Simulation summary

At the rev-vdW-DF2 level, SiH3 adsorbed on Si-terminated PtSi(011) (axes b < a < c) carrying 5.1 preadsorbed F per nm² (slab cell with a surface area of 1.58 nm²) shows a shortest adsorbate-to-substrate Si–Pt bond distance of 2.48 Å and an intra-adsorbate Si–H bond length of 1.49 Å.